Q: What does r2SCAN, of the electrons alone, at long wavelengths give for ScAlO$_3$ perovskite in Pnma?
A: The optical anisotropy Δn is 0.058 and the refractive index n is 2.028.

Task: estimate the HSE06, of the electrons alone, at long wavelengths result for Y$_2$HfO$_5$ in C2/c.
Answer: optical anisotropy Δn 0.071 and refractive index n 1.926